4H-SiC, complex of an aluminum-for-silicon substitution and a boron-for-carbon substitution, 4H polytype, charge -1, spin 1/2, on the hexagonal site of Si and the quasi-cubic site of C, about Cs symmetry, nucleus: Si with 3 C at 1.89 to 1.90 Å and 1 B at 1.91 Å, 1.91 Å from the atom with the most spin
functional: r2SCAN on HSE06 geometries
∫(ρ↑ − ρ↓) dV over the atom's Voronoi cell: 0.010 electrons

gas-phase abstraction Al(CH3CH(CH3)O)(CH3)2 + H → Al(CH3CH(CH3)O)(CH2)(CH3) + H2
functional: ωB97X-D3(BJ)
activation entropy at 298 K and 1 bar relative to the separated reactants on the doublet surface: -100.7 J/(mol K)
ΔZPVE from the separated reactants to the doublet TS: -5.0 kJ/mol

gaseous Zn(OMe)2, name: dimethoxozinc
functional: binary-encounter-Bethe (BEB) theory on G0W0 levels//ωB97X-D3(BJ)
remark: not checked against measurements
total electron ionization cross section at 12 eV: 0.482 Å²
total electron ionization cross section at 15 eV: 1.46 Å²
total electron ionization cross section at 20 eV: 3.82 Å²
total electron ionization cross section at 30 eV: 7.53 Å²
total electron ionization cross section at 50 eV: 11.1 Å²
total electron ionization cross section at 70 eV: 12.2 Å²

Ge(111):H with one H per top Ge, etch step (*Ge)3GeBr + HCl(g) → (*Ge)2GeBrCl + *GeH (HCl breaking the Ge-Ge back bond), 1.25 nm² cell
functional: HSE06-D3(BJ)//r2SCAN+rVV10
remark: not checked against measurements
adsorption energy E_ads prior to reaction, with negative values for exothermic adsorption: -0.26 eV
reaction energy from the separated reactants to the product: 0.61 eV

tetragonal WB, (100) top surface, current along [010], single crystal with fully diffuse surfaces
functional: r2SCAN + a Boltzmann size-effect model
remark: not checked against measurements; its bulk resistivity comes from a calculation that missed its lab check
line resistivity at 295 K (5 nm CD, aspect ratio 1): 31.6 μΩ cm
line resistivity at 295 K (10 nm CD, aspect ratio 1): 22.3 μΩ cm
line resistivity at 295 K (20 nm CD, aspect ratio 1): 17.5 μΩ cm

β-phase Si3N4(0001) at coverages of 6.0 NH2 nm⁻² and 6.0 NH nm⁻², reaction N-H* + SiMe(OMe)3 → N-SiMe(OMe)2* + MeOH (first ligand exchange), 1.50 nm² cell
functional: HSE06-D3(BJ)//r2SCAN+rVV10 with a ωB97M-V cluster correction
remark: r2SCAN+rVV10 missed its lab check on barriers; a higher saddle may lie on the way
energy barrier relative to the adsorbed reactants: 1.23 eV
relative energy of the TS (separated reactants = 0): 0.54 eV
ΔE‡_rev (adsorbed products → TS): 0.81 eV
overall barrier Eb (biggest climb from any state to a downstream state, up to and including desorption): 1.23 eV

AlSb (F-43m) with C on 1.56% of the Sb sites (2.7×10²⁰ cm⁻³), periodic array of neutral dopants, at the undoped r2SCAN+rVV10 lattice, no spin-orbit coupling
functional: TASK on r2SCAN geometries
remark: not checked against measurements
free-hole density normalized to the dopant density (p/N_dop): 1

ZnO in the P63mc structure containing 5.9×10²⁰ hydrogen impurities per cubic centimeter on 1.39% of the oxygen lattice positions, periodic array of neutral dopants, at the undoped r2SCAN lattice
functional: r2SCAN meta-GGA
remark: not checked against measurements
Δ_SOC(EF − EC) for the undoped host with rigid bands at the same electron concentration n: 0.000 eV

Zn2SnO4 in P4122, Be on Sn's site
functional: r2SCAN meta-GGA
remark: this charge state isn't settled
shortest Be–O separation, defect charge -2: 1.57 Å
displacement of Be from the lattice site in charge state -2: 0.79 Å

zinc-blende GaP in F-43m, Cr on Ga's site, in its lowest form at each charge
functional: r2SCAN meta-GGA
remark: not checked against measurements
principal value of the isotropic elastic dipole tensor, P, for q = +1 and EF = E_VBM (positive = expansive): -0.2 eV

HfO2 in Pca21, tantalum-for-hafnium substitution, charge -2, spin 1/2, about C1 symmetry, nucleus: Hf with 7 O at 2.07 to 2.21 Å, 3.51 Å from the atom with the most spin
functional: r2SCAN on HSE06 geometries
remark: hardly checked against measurements for such a metal; this charge is never the stable one; the electron may be partly the host's own; the isotropic part lacks core polarization
¹⁷⁷Hf isotropic hyperfine parameter a_iso: 6.70 MHz
axial part (A∥ − A_iso)/2 of the ¹⁷⁷Hf hyperfine tensor: -0.28 MHz

anosovite-type Ta3N5, selenium-for-nitrogen substitution, on the 8f site with 3 Ta neighbours at a mean 2.01 Å
functional: DD-RSH-CAM
remark: this method missed its lab check
charge-state transition level (+1/+3) referenced to the VBM: 1.12 eV
charge-state transition level (+1/+3) under the CBM: 1.19 eV

amorphous In-Zn oxide (In:Zn = 2:1), O atom (neighbours In at 2.07 Å (which has 5 O), In at 2.21 Å (5 O), In at 2.26 Å (6 O), In at 2.28 Å (6 O); 2.63 Å from the defect) at interstitial H (charge -1; as H on metal; nearest metals In at 1.8 Å, In at 1.9 Å, Zn at 2.9 Å, In at 3.0 Å and In at 3.2 Å)
functional: r2SCAN meta-GGA
remark: such values missed their lab check; a learned potential made the glass; usually not the lowest form at this charge
¹⁷O quadrupole coupling constant (C_Q): 3.47 MHz
quadrupole asymmetry parameter η: 0.58

α-cristobalite SiO2(101) surface with 4.9 single silanols/nm², etch step (*O)SiF2(CH3) + HF(g) + H2O(g) → *OH + H2O(g) + SiF3(CH3)(g) (HF breaking the last Si-O back bond, with H2O as the proton's relay), 1.63 nm² cell
functional: transition-state theory on rev-vdW-DF2//r2SCAN+rVV10
remark: r2SCAN+rVV10 missed its lab check on barriers; the products lie above the transition state
base-10 logarithm of the first-order rate constant in s⁻¹ for reaction of the adsorbed reactant at 25 °C: -4.0
base-10 logarithm of the first-order rate constant in s⁻¹ for reaction of the adsorbed reactant at 250 °C: 3.0
base-10 logarithm of the first-order rate constant in s⁻¹ for reaction of the adsorbed reactant at 600 °C: 6.7

AbbA AbbA-stacked parallel bilayer GaS, under a vertical pressure of 1 GPa, sites lettered from the bottom, anions in capitals
functional: r2SCAN+rVV10
remark: not checked against measurements
E − E(AbbA BccB), or H − H(AbbA BccB): 104.89 meV per unit cell
van der Waals gap (distance between facing atomic planes): 3.618 Å

beta-Ga2O3 in C2/m, Ca on Ga's site next to a vacancy of Ga, on the Ga site with 4 O neighbours at a mean 1.84 Å and the Ga site with 6 O neighbours at a mean 2.00 Å, net spin 1 μB at charge -1 and 0 μB at charge -2
functional: HSE06 hybrid DFT
remark: one charge is never the lowest (negative U); the carrier changes its orbital on the way; the host also self-traps holes; such barriers missed their lab check, and real ones can be far lower
Marcus barrier height for hole trapping at the defect with charge -2: 0.11 eV

TiN(001)/a-SiO2/TiN(001) (+1.7 O/nm²), N atom (bonded to 4 Ti at 1.95 to 2.08 Å; 2.2 Å from the defect's centre; in the electrode's outer plane) at a Ti vacancy (in the electrode's outer plane) in a stack
functional: LAK ΔSCF on r2SCAN geometries
remark: atoms' shifts narrowly missed their lab check; one small model of the interface
N 1s core-electron binding energy (CEBE) from the Fermi level, with one-line calibration to experiment: 396.05 eV
N 1s core-level shift relative to the mean binding energy inside the defect-free electrode: -1.12 eV

InGaZnO4 in P2/m, complex of a lithium-for-zinc substitution and a tin-for-gallium substitution, Ga and Zn ordered in rows, charge +1, spin 1/2, about C1 symmetry, nucleus: Ga with 5 O at 1.85 to 2.12 Å, 1.97 Å from the atom with the most spin
functional: r2SCAN on HSE06 geometries
nuclear quadrupole coupling constant (NQCC) of gallium-69: 18.4 MHz
∫(ρ↑ − ρ↓) dV over the atom's Voronoi cell: -0.009 electrons

wurtzite GaN in P63mc, Mn on Ga's site next to Sn on Ga's site, charge 0, spin 5/2, about C1 symmetry, nucleus: Mn with 4 N at 2.05 to 2.09 Å, part of the defect and with the most spin
functional: r2SCAN on HSE06 geometries
∫(ρ↑ − ρ↓) dV over the atom's Voronoi cell: 4.468 electrons

MgZnSe2 in P-4m2, arsenic interstitial, an ordered alloy
functional: HSE06 hybrid DFT
remark: a lower state may be missing; the host's gap may be too narrow; this method missed its lab check
charge-state transition level (0/+1) referenced to the VBM: 1.65 eV
charge-state transition level (0/+1) under the CBM: 1.29 eV
charge-state transition level (-1/0) referenced to the VBM: 1.99 eV
charge-state transition level (-1/0) under the CBM: 0.95 eV

MgO, osmium-for-magnesium substitution, net spin 3 μB at charge +3 and 2 μB at charge +2
functional: DD-r2SCAN
remark: the carrier changes its orbital on the way; such barriers missed their lab check, and real ones can be far lower
classical hole trapping barrier from configuration-coordinate potential energy curves, defect charge +2 before capture: 0.31 eV
Marcus barrier height for hole trapping at the defect with charge +2: 0.29 eV

amorphous In-Ga-O with In:Ga = 2:1, In atom (with a share of the trapped electrons; neighbours O at 2.13, 2.16, 2.19, 2.35 and 2.37 Å; nearest metal In at 3.14 Å; 1.92 Å from the defect) at an O vacancy (charge 0; the missing O was bonded to 4 In; nearest metals In at 1.7 Å, In at 1.9 Å, In at 2.3 Å, In at 2.4 Å and Ga at 3.5 Å)
functional: r2SCAN ΔSCF
remark: not checked against measurements; a learned potential made the glass; it may ionize in a larger cell
In 3d binding energy relative to the average for indium in the defect-free film: -0.45 eV

sublimation 1/2 Ga2(CH2SiMe3)4(OSiMe3)2(s) → GaC11H31OSi3(g) (CH2SiMe3 has SMILES C[Si](C)(C)[CH2-]), molecular crystal, space group P-1, 2 formula units per primitive cell, hypothetical packing copied from the In analogue
functional: rev-vdW-DF2
remark: this method missed its lab check on differences between like compounds; this functional's sublimation energies depend on the pseudopotentials
static sublimation energy without vibrational contributions: 158.2 kJ/mol
Δ_subH at 298 K (approximated by static Δ_subE − 2RT): 153.2 kJ/mol

O interstitial in amorphous Ga-Zn-O (Ga:Zn = 1:5), charge -2, as an oxide ion, with O bonded to Zn at 1.94 Å, Zn at 1.94 Å, Zn at 2.01 Å, Zn at 2.02 Å
functional: r2SCAN meta-GGA
remark: a learned potential made the glass
highest harmonic vibrational frequency of the defect atoms (host fixed): 507 cm^-1
Bader partial charge on that oxygen: -1.27 e

hafnon (HfSiO4), scandium-for-hafnium substitution, charge 0, spin 1/2, about C1 symmetry, nucleus: O with 1 Si at 1.63 Å, 1 Sc at 2.17 Å and 1 Hf at 2.20 Å, 2.62 Å from the atom with the most spin
functional: DD-PBE0 on HSE06 geometries
remark: a lower, rearranged state exists; the sign means little, as η is near 1
CQ(¹⁷O): 3.19 MHz

Ti at the Σ17 (410)[001] symmetric tilt grain boundary in fcc Cu, substituting for Cu, 3.79 solute atoms per nm²
functional: PBEsol + Landauer transport
remark: the same calculation in r2SCAN missed its lab check on pure metals' clean boundaries; may not be converged
segregation-induced change in GB specific resistance: 0.293 fΩ m²
specific resistance: 0.421 fΩ m²
mean probability of electron backscattering at the interface: 32.4 %
Landauer conductance per unit area: 0.7701 ×10¹⁵ S/m²

amorphous In-Zn-O with In:Zn = 5:1, In atom (bonded to 6 O; 3.44 Å from the defect) at interstitial H (charge -1; as H on metal; nearest metals In at 1.9 Å, In at 2.0 Å, Zn at 2.7 Å, In at 3.2 Å and In at 3.4 Å)
functional: r2SCAN meta-GGA
remark: not checked against measurements; a learned potential made the glass; usually not the lowest form at this charge; without the cell's charged background, about 0.2 eV higher per unit of positive charge; with the core hole its sign may differ
initial-state In 1s core-level binding energy shift relative to the In average in the defect-free film: -0.17 eV
initial-state indium 1s core-electron binding energy minus that of the same atom without the defect: -0.06 eV

Mg diffusion along the Σ7 (321)[-111] symmetric tilt grain boundary in fcc Rh
functional: RPBE
remark: the same calculation in r2SCAN missed its lab check
ΔE_seg (reference: most stable solute site in bulk Rh, negative = segregation favored): -0.18 eV

monolayer MoS2, with one top S in 16 missing, reaction ZnEt2 → ZnEt* + Et* (dissociative adsorption), 1.40 nm² cell
functional: RPBE//r2SCAN+rVV10
remark: not checked against measurements
E_ads of the unreacted molecule (negative = bound): 0.37 eV
ΔE_rxn from the separated reactants to the product, at the most favourable site found: 2.09 eV

single Pd adatom at a densely packed step edge of Ir(100)
functional: r2SCAN+rVV10
nearest-neighbour distance to Ir at the foot of the step: 2.63 Å
Bader atomic charge at the step foot: 0.05 e
Hirshfeld local magnetic moment magnitude at the bottom of the step: 0.00 Bohr magnetons

AlN, complex of a beryllium-for-aluminum substitution and a zirconium-for-aluminum substitution, charge +1, spin 1/2, about C1 symmetry, nucleus: Al with 4 N at 1.87 to 1.89 Å, 1.88 Å from the atom with the most spin
functional: HSE06 hybrid DFT
quadrupole coupling constant CQ(²⁷Al): -3.58 MHz
η: 0.39
∫(ρ↑ − ρ↓) dV over the atom's Voronoi cell: -0.001 electrons
local s-channel spin population (PAW-sphere projection): -0.003 electrons
p-projected spin magnetization within the atom's PAW sphere: -0.005 electrons
atomic d spin population ρd (PAW sphere): 0.004 electrons

EtOH adsorbed on bare monoclinic ZrO2(001), coverage 0.93 per nm², reacted: split into C2H5O (on Zr) and H (on O), 1 O-H bond opened
functional: r2SCAN+rVV10
remark: the surface is metastable, as it has a lower form; other products may be lower
E_ads for reactive adsorption from the gas phase (negative if exothermic): -2.70 eV